DFT results

Crystal	Space group	System	Functional	Remark	Result
scandium trialuminide (Al₃Sc)	Pm-3m, no. 221	freestanding (111) thin film (t = 1.18 nm), 5 atomic layers thick, top surface covered by an ordered chlorine overlayer at 3.5 atoms nm⁻²	RPBE on rescaled r2SCAN geometries	-	Fermi-level DOS normalized per conductor atom 0.452 states/(eV atom)
loss of one O atom from adsorbed CF₃C(O)O to the Rh(211) surface, leaving CF₃CO* and O*	-	-	harmonic transition-state theory on rev-vdW-DF2	this method missed its lab check on barriers	log10 kf(200 °C) in s⁻¹ -0.5; log10 kf(300 °C) in s⁻¹ 1.7; log10 kf(400 °C) in s⁻¹ 3.3; log10 of the reverse rate constant in s⁻¹ at 300 °C, per site at unit coverages 3.4